Simulation summary

compound & symmetry & system & theory & displacement of F off the lattice site (the higher of its 2 distinct values) [Å] \\
\hline
Cu & #225 & pair of substitutional fluorine atoms on the Cu sublattice, 108-site supercell, 2.45 Å apart, on lattice sites 2.53 Å apart, sharing no host neighbours & DFT (r2SCAN) & 0.69 \\